Calculated properties

According to r2SCAN+rVV10, SiF$_{4}$ on α-cristobalite SiO$_{2}$(101) with 2.4 trimethylsiloxy and 2.4 OH groups per nm² (molecular adsorbate, areal density 0.61 nm⁻²) (remark: not checked against measurements; one of several forms of this termination; at best metastable, as a reacted form is lower in r2SCAN+rVV10) has an adsorption energy (negative if bound) of -0.44 eV.